Computed values

* am-SiO$_2$ with a surface OH concentration of 4.1 per nm², C atom (in C11H24HfN3; bonded to 3 H and N; one of 6 alike) of reacted HfCp(NMe2)3 (turned into C11H24HfN3 (with H from the slab, on O)), coverage 0.69 per nm²: r2SCAN ΔSCF on r2SCAN+rVV10 geometries (remark: not checked against measurements; one small patch, and a learned potential made the glass; the surface is metastable, as it has a lower form; other products may be lower) C 1s binding energy shift vs. C bound to 3 H and N in HfCp(NMe2)3 vapor -0.33 eV, initial-state C 1s CLS (ref.: C bonded to 3 H and N in gas-phase HfCp(NMe2)3) 0.42 eV, ΔBE_final(C 1s) (screening term, vs C bonded to 3 H and N in gas-phase HfCp(NMe2)3) -0.75 eV
* non-crystalline In-Ga oxide of metal composition In:Ga = 1:2, O atom (bonded to 2 In and 1 Ga; 3.93 Å from the defect) at an O vacancy holding two H (charge +2; as one H on metal and a hydroxyl; the missing O was bonded to 1 In and 2 Ga; nearest metals Ga at 1.8 Å, In at 2.1 Å, Ga at 2.2 Å, In at 3.3 Å and Ga at 3.6 Å): HSE06 on r2SCAN geometries (remark: such values missed their lab check; a learned potential made the glass; the structure isn't a minimum in HSE06) ¹⁷O NMR quadrupolar coupling parameter C_Q 6.31 MHz
* amorphous indium gallium zinc oxide with an atomic ratio of In:Ga:Zn = 10:1:1, O atom (bonded to 3 In; 3.78 Å from the defect) at an O vacancy holding one H (charge -1; as H on metal; the missing O was bonded to 4 In; nearest metals In at 2.2 Å, In at 2.2 Å, In at 2.2 Å, In at 2.3 Å and In at 3.6 Å): r2SCAN (remark: not checked against measurements; a learned potential made the glass; it may ionize in a larger cell; metals trap two of the electrons, and in HSE06 such forms are almost never as stable as charge +1; without the cell's charged background, about 0.2 eV higher per unit of positive charge; with the core hole its sign may differ) O 1s binding energy shift in the initial-state approximation, relative to the O mean in the pristine film -0.17 eV, initial-state ΔBE(O 1s) vs. the same atom without the defect -0.05 eV
* the reaction NH2* → NH* + H* on Si-terminated Mo3Si(110): r2SCAN+rVV10//rev-vdW-DF2 (remark: the same calculation in rev-vdW-DF2 missed its lab check) transition-state energy relative to the adsorbed reactant 1.59 eV